crystal	space group	system	theory	E$_{vac}$ − E$_F$ [eV]
(100)-oriented AsScTe surface	No. 129	3.9 Å film	GGA-PBEsol	5.03
(110)-oriented AuMoV$_2$ surface	No. 123	11.0 Å film	vdW-DF3-opt1	4.85